Relaxed structures from a DFT study of these cases, among others:
- a bilayer of H-MoSeTe (Te-Mo-Se from the bottom) on H-MoSeTe (Se-Mo-Te from the bottom) in AbA BaB stacking; sites lettered from the bottom, anions in capitals
- a bilayer of H-MoSeTe (Te-Mo-Se from the bottom) on H-MoSeTe (Se-Mo-Te from the bottom) in AbA CbC stacking; sites lettered from the bottom, anions in capitals
- a bilayer of H-MoSeTe (Te-Mo-Se from the bottom) on H-MoSeTe (Se-Mo-Te from the bottom) midway between AbA BaB and AbA CbC stacking; sites lettered from the bottom, anions in capitals
- a bilayer of H-MoSeTe (Te-Mo-Se from the bottom) on H-MoSeTe (Se-Mo-Te from the bottom) in AbA AcA stacking; sites lettered from the bottom, anions in capitals
- a bilayer of H-MoSeTe (Te-Mo-Se from the bottom) on H-MoSeTe (Se-Mo-Te from the bottom) sliding from AbA BaB to AbA CbC stacking; sites lettered from the bottom, anions in capitals
- a bilayer of H-MoSeTe (Te-Mo-Se from the bottom) on H-MoSeTe (Se-Mo-Te from the bottom) with its upper layer shifted 1/6 of the cell's long diagonal from AbA AcA stacking; sites lettered from the bottom, anions in capitals
- a bilayer of H-MoSeTe (Te-Mo-Se from the bottom) on H-MoSeTe (Se-Mo-Te from the bottom) with its upper layer shifted 5/12 of the cell's long diagonal from AbA AcA stacking; sites lettered from the bottom, anions in capitals
- a bilayer of H-MoSeTe (Te-Mo-Se from the bottom) on H-MoSeTe (Se-Mo-Te from the bottom) with its upper layer shifted 7/12 of the cell's long diagonal from AbA AcA stacking; sites lettered from the bottom, anions in capitals

They can include metastable forms, forms that only their symmetry keeps from distorting, and reference structures, such as a clean host or a free molecule. Many lattices were held, and may come from another functional.

A free-standing sheet (1 Mo, 1 Se and 1 Te atoms), relaxed in r2SCAN+rVV10 with the lattice free:
3
Lattice="2.9605 -1.7092 0 2.9605 1.7092 0 0 0 18" pbc="T T F"
Se 0 0 7.269
Mo 1.974 0 8.877
Te 0 0 10.731

A free-standing sheet (2 Mo, 2 Se and 2 Te atoms), relaxed in r2SCAN+rVV10:
6
Lattice="2.9605 -1.7092 0 2.9605 1.7092 0 0 0 25" pbc="T T F"
Se 0 0 6.915
Mo 1.974 0 8.523
Te 0 0 10.378
Te 0 0 14.622
Mo 3.947 0 16.477
Se 0 0 18.085

A free-standing sheet (2 Mo, 2 Se and 2 Te atoms), relaxed in r2SCAN+rVV10 with the layers' lateral shift held:
6
Lattice="2.9605 -1.7092 0 2.9605 1.7092 0 0 0 25" pbc="T T F"
Se 0.003 0 7.041
Mo 1.974 0 8.649
Te 5.918 0 10.505
Te 0.99 0 14.495
Mo 4.934 0 16.351
Se 0.984 0 17.959

A free-standing sheet (2 Mo, 2 Se and 2 Te atoms), relaxed in r2SCAN+rVV10:
6
Lattice="2.9605 -1.7092 0 2.9605 1.7092 0 0 0 25" pbc="T T F"
Se 0 0 7.243
Mo 1.974 0 8.85
Te 0 0 10.707
Te 1.974 0 14.293
Mo 0 0 16.15
Se 1.974 0 17.757

A free-standing sheet (2 Mo, 2 Se and 2 Te atoms), relaxed in r2SCAN+rVV10 with the layers' lateral shift held:
6
Lattice="2.9605 -1.7092 0 2.9605 1.7092 0 0 0 25" pbc="T T F"
Se 5.919 0 7.194
Mo 1.974 0 8.802
Te 0.002 0 10.658
Te 2.465 0 14.342
Mo 0.493 0 16.198
Se 2.469 0 17.806

A free-standing sheet (2 Mo, 2 Se and 2 Te atoms), relaxed in r2SCAN+rVV10 with the layers' lateral shift held:
6
Lattice="2.9605 -1.7092 0 2.9605 1.7092 0 0 0 25" pbc="T T F"
Se 5.92 0 7.128
Mo 1.974 0 8.736
Te 0.001 0 10.591
Te 2.959 0 14.409
Mo 0.987 0 16.264
Se 2.962 0 17.872

A free-standing sheet (2 Mo, 2 Se and 2 Te atoms), relaxed in r2SCAN+rVV10 with the layers' lateral shift held:
6
Lattice="2.9605 -1.7092 0 2.9605 1.7092 0 0 0 25" pbc="T T F"
Se 0 0 7.11
Mo 1.974 0 8.718
Te 0 0 10.573
Te 3.454 0 14.427
Mo 1.48 0 16.282
Se 3.454 0 17.89

A free-standing sheet (2 Mo, 2 Se and 2 Te atoms), relaxed in r2SCAN+rVV10:
6
Lattice="2.9605 -1.7092 0 2.9605 1.7092 0 0 0 25" pbc="T T F"
Se 0 0 7.114
Mo 1.974 0 8.723
Te 0 0 10.578
Te 3.947 0 14.422
Mo 1.974 0 16.277
Se 3.947 0 17.886

A free-standing sheet (2 Mo, 2 Se and 2 Te atoms), relaxed in r2SCAN+rVV10 with the layers' lateral shift held:
6
Lattice="2.9605 -1.7092 0 2.9605 1.7092 0 0 0 25" pbc="T T F"
Se 5.919 0 7.016
Mo 1.973 0 8.623
Te 0.002 0 10.479
Te 4.932 0 14.521
Mo 2.961 0 16.377
Se 4.936 0 17.984

A free-standing sheet (1 Mo, 1 Se and 1 Te atoms), relaxed in r2SCAN+rVV10:
3
Lattice="2.9605 -1.7092 0 2.9605 1.7092 0 0 0 25" pbc="T T F"
Se 0 0 10.769
Mo 1.974 0 12.377
Te 0 0 14.231

A free-standing sheet (1 Mo, 1 Se and 1 Te atoms), relaxed in rev-vdW-DF2 with the lattice free:
3
Lattice="2.952 -1.7043 0 2.952 1.7043 0 0 0 18" pbc="T T F"
Se 0 0 7.252
Mo 1.968 0 8.877
Te 0 0 10.748

A free-standing sheet (2 Mo, 2 Se and 2 Te atoms), relaxed in rev-vdW-DF2:
6
Lattice="2.952 -1.7043 0 2.952 1.7043 0 0 0 25" pbc="T T F"
Se 0 0 6.931
Mo 1.968 0 8.555
Te 0 0 10.43
Te 0 0 14.57
Mo 3.936 0 16.445
Se 0 0 18.069

A free-standing sheet (2 Mo, 2 Se and 2 Te atoms), relaxed in rev-vdW-DF2 with the layers' lateral shift held:
6
Lattice="2.952 -1.7043 0 2.952 1.7043 0 0 0 25" pbc="T T F"
Se 0.003 0 7.056
Mo 1.968 0 8.681
Te 5.9 0 10.556
Te 0.988 0 14.444
Mo 4.92 0 16.319
Se 0.981 0 17.944

A free-standing sheet (2 Mo, 2 Se and 2 Te atoms), relaxed in rev-vdW-DF2:
6
Lattice="2.952 -1.7043 0 2.952 1.7043 0 0 0 25" pbc="T T F"
Se 0 0 7.271
Mo 1.968 0 8.896
Te 0 0 10.771
Te 1.968 0 14.229
Mo 0 0 16.104
Se 1.968 0 17.729

A free-standing sheet (2 Mo, 2 Se and 2 Te atoms), relaxed in rev-vdW-DF2 with the layers' lateral shift held:
6
Lattice="2.952 -1.7043 0 2.952 1.7043 0 0 0 25" pbc="T T F"
Se 5.901 0 7.222
Mo 1.968 0 8.847
Te 0.003 0 10.722
Te 2.457 0 14.278
Mo 0.492 0 16.153
Se 2.463 0 17.778

A free-standing sheet (2 Mo, 2 Se and 2 Te atoms), relaxed in rev-vdW-DF2 with the layers' lateral shift held:
6
Lattice="2.952 -1.7043 0 2.952 1.7043 0 0 0 25" pbc="T T F"
Se 5.902 0 7.15
Mo 1.968 0 8.775
Te 0.002 0 10.649
Te 2.95 0 14.351
Mo 0.984 0 16.225
Se 2.954 0 17.85

A free-standing sheet (2 Mo, 2 Se and 2 Te atoms), relaxed in rev-vdW-DF2 with the layers' lateral shift held:
6
Lattice="2.952 -1.7043 0 2.952 1.7043 0 0 0 25" pbc="T T F"
Se 0 0 7.124
Mo 1.968 0 8.749
Te 0 0 10.623
Te 3.444 0 14.377
Mo 1.476 0 16.251
Se 3.444 0 17.876

A free-standing sheet (2 Mo, 2 Se and 2 Te atoms), relaxed in rev-vdW-DF2:
6
Lattice="2.952 -1.7043 0 2.952 1.7043 0 0 0 25" pbc="T T F"
Se 0 0 7.131
Mo 1.968 0 8.757
Te 0 0 10.631
Te 3.936 0 14.369
Mo 1.968 0 16.243
Se 3.936 0 17.869

A free-standing sheet (2 Mo, 2 Se and 2 Te atoms), relaxed in rev-vdW-DF2 with the layers' lateral shift held:
6
Lattice="2.952 -1.7043 0 2.952 1.7043 0 0 0 25" pbc="T T F"
Se 5.902 0 7.026
Mo 1.968 0 8.651
Te 0.002 0 10.525
Te 4.918 0 14.475
Mo 2.952 0 16.349
Se 4.922 0 17.974

A free-standing sheet (1 Mo, 1 Se and 1 Te atoms), relaxed in rev-vdW-DF2:
3
Lattice="2.952 -1.7043 0 2.952 1.7043 0 0 0 25" pbc="T T F"
Se 0 0 10.752
Mo 1.968 0 12.377
Te 0 0 14.248

A free-standing sheet (1 Mo, 1 Se and 1 Te atoms), relaxed in optB86b-vdW with the lattice free:
3
Lattice="2.949 -1.7026 0 2.949 1.7026 0 0 0 18" pbc="T T F"
Se 0 0 7.251
Mo 1.966 0 8.877
Te 0 0 10.749

A free-standing sheet (2 Mo, 2 Se and 2 Te atoms), relaxed in optB86b-vdW:
6
Lattice="2.949 -1.7026 0 2.949 1.7026 0 0 0 25" pbc="T T F"
Se 0 0 6.928
Mo 1.966 0 8.553
Te 0 0 10.428
Te 0 0 14.572
Mo 3.932 0 16.447
Se 0 0 18.072

A free-standing sheet (2 Mo, 2 Se and 2 Te atoms), relaxed in optB86b-vdW with the layers' lateral shift held:
6
Lattice="2.949 -1.7026 0 2.949 1.7026 0 0 0 25" pbc="T T F"
Se 0.003 0 7.052
Mo 1.966 0 8.678
Te 5.895 0 10.553
Te 0.987 0 14.447
Mo 4.915 0 16.322
Se 0.98 0 17.948

A free-standing sheet (2 Mo, 2 Se and 2 Te atoms), relaxed in optB86b-vdW:
6
Lattice="2.949 -1.7026 0 2.949 1.7026 0 0 0 25" pbc="T T F"
Se 0 0 7.268
Mo 1.966 0 8.894
Te 0 0 10.77
Te 1.966 0 14.23
Mo 0 0 16.106
Se 1.966 0 17.732

A free-standing sheet (2 Mo, 2 Se and 2 Te atoms), relaxed in optB86b-vdW with the layers' lateral shift held:
6
Lattice="2.949 -1.7026 0 2.949 1.7026 0 0 0 25" pbc="T T F"
Se 5.895 0 7.218
Mo 1.966 0 8.844
Te 0.003 0 10.72
Te 2.455 0 14.28
Mo 0.491 0 16.156
Se 2.46 0 17.782

A free-standing sheet (2 Mo, 2 Se and 2 Te atoms), relaxed in optB86b-vdW with the layers' lateral shift held:
6
Lattice="2.949 -1.7026 0 2.949 1.7026 0 0 0 25" pbc="T T F"
Se 5.896 0 7.146
Mo 1.966 0 8.772
Te 0.002 0 10.647
Te 2.947 0 14.353
Mo 0.983 0 16.228
Se 2.951 0 17.854

A free-standing sheet (2 Mo, 2 Se and 2 Te atoms), relaxed in optB86b-vdW with the layers' lateral shift held:
6
Lattice="2.949 -1.7026 0 2.949 1.7026 0 0 0 25" pbc="T T F"
Se 0 0 7.12
Mo 1.966 0 8.746
Te 0 0 10.621
Te 3.44 0 14.379
Mo 1.474 0 16.254
Se 3.441 0 17.88

A free-standing sheet (2 Mo, 2 Se and 2 Te atoms), relaxed in optB86b-vdW:
6
Lattice="2.949 -1.7026 0 2.949 1.7026 0 0 0 25" pbc="T T F"
Se 0 0 7.127
Mo 1.966 0 8.753
Te 0 0 10.628
Te 3.932 0 14.372
Mo 1.966 0 16.247
Se 3.932 0 17.873

A free-standing sheet (2 Mo, 2 Se and 2 Te atoms), relaxed in optB86b-vdW with the layers' lateral shift held:
6
Lattice="2.949 -1.7026 0 2.949 1.7026 0 0 0 25" pbc="T T F"
Se 5.896 0 7.023
Mo 1.966 0 8.648
Te 0.002 0 10.523
Te 4.913 0 14.477
Mo 2.949 0 16.352
Se 4.917 0 17.977

A free-standing sheet (1 Mo, 1 Se and 1 Te atoms), relaxed in optB86b-vdW:
3
Lattice="2.949 -1.7026 0 2.949 1.7026 0 0 0 25" pbc="T T F"
Se 0 0 10.751
Mo 1.966 0 12.377
Te 0 0 14.249

A free-standing sheet (1 Mo, 1 Se and 1 Te atoms), relaxed in LDA with the lattice free:
3
Lattice="2.9054 -1.6775 0 2.9054 1.6775 0 0 0 18" pbc="T T F"
Se 0 0 7.268
Mo 1.937 0 8.876
Te 0 0 10.733

A free-standing sheet (2 Mo, 2 Se and 2 Te atoms), relaxed in LDA:
6
Lattice="2.9054 -1.6775 0 2.9054 1.6775 0 0 0 25" pbc="T T F"
Se 0 0 6.951
Mo 1.937 0 8.558
Te 0 0 10.418
Te 0 0 14.582
Mo 3.874 0 16.442
Se 0 0 18.049

A free-standing sheet (2 Mo, 2 Se and 2 Te atoms), relaxed in LDA with the layers' lateral shift held:
6
Lattice="2.9054 -1.6775 0 2.9054 1.6775 0 0 0 25" pbc="T T F"
Se 0.003 0 7.103
Mo 1.937 0 8.71
Te 5.808 0 10.57
Te 0.971 0 14.43
Mo 4.842 0 16.29
Se 0.966 0 17.897

A free-standing sheet (2 Mo, 2 Se and 2 Te atoms), relaxed in LDA:
6
Lattice="2.9054 -1.6775 0 2.9054 1.6775 0 0 0 25" pbc="T T F"
Se 0 0 7.362
Mo 1.937 0 8.968
Te 0 0 10.831
Te 1.937 0 14.169
Mo 0 0 16.032
Se 1.937 0 17.638

A free-standing sheet (2 Mo, 2 Se and 2 Te atoms), relaxed in LDA with the layers' lateral shift held:
6
Lattice="2.9054 -1.6775 0 2.9054 1.6775 0 0 0 25" pbc="T T F"
Se 5.807 0 7.302
Mo 1.937 0 8.909
Te 0.003 0 10.77
Te 2.418 0 14.23
Mo 0.484 0 16.091
Se 2.425 0 17.698

A free-standing sheet (2 Mo, 2 Se and 2 Te atoms), relaxed in LDA with the layers' lateral shift held:
6
Lattice="2.9054 -1.6775 0 2.9054 1.6775 0 0 0 25" pbc="T T F"
Se 5.809 0 7.205
Mo 1.937 0 8.812
Te 0.002 0 10.672
Te 2.904 0 14.328
Mo 0.968 0 16.188
Se 2.907 0 17.795

A free-standing sheet (2 Mo, 2 Se and 2 Te atoms), relaxed in LDA with the layers' lateral shift held:
6
Lattice="2.9054 -1.6775 0 2.9054 1.6775 0 0 0 25" pbc="T T F"
Se 0 0 7.167
Mo 1.937 0 8.774
Te 0 0 10.634
Te 3.389 0 14.366
Mo 1.453 0 16.226
Se 3.39 0 17.833

A free-standing sheet (2 Mo, 2 Se and 2 Te atoms), relaxed in LDA:
6
Lattice="2.9054 -1.6775 0 2.9054 1.6775 0 0 0 25" pbc="T T F"
Se 0 0 7.17
Mo 1.937 0 8.777
Te 0 0 10.637
Te 3.874 0 14.363
Mo 1.937 0 16.223
Se 3.874 0 17.83

A free-standing sheet (2 Mo, 2 Se and 2 Te atoms), relaxed in LDA with the layers' lateral shift held:
6
Lattice="2.9054 -1.6775 0 2.9054 1.6775 0 0 0 25" pbc="T T F"
Se 5.81 0 7.052
Mo 1.937 0 8.659
Te 0.001 0 10.519
Te 4.841 0 14.481
Mo 2.905 0 16.341
Se 4.844 0 17.948

A free-standing sheet (1 Mo, 1 Se and 1 Te atoms), relaxed in LDA:
3
Lattice="2.9054 -1.6775 0 2.9054 1.6775 0 0 0 25" pbc="T T F"
Se 0 0 10.768
Mo 1.937 0 12.375
Te 0 0 14.232

A free-standing sheet (2 Mo, 2 Se and 2 Te atoms), relaxed in r2SCAN+rVV10 with the layers' lateral shift held:
6
Lattice="2.9605 -1.7092 0 2.9605 1.7092 0 0 0 25" pbc="T T F"
Se 2.959 1.706 7.093
Mo 1.974 0 8.701
Te 2.961 -1.706 10.556
Te 2.96 0.424 14.444
Mo 0.987 0.428 16.299
Se 2.961 0.43 17.907
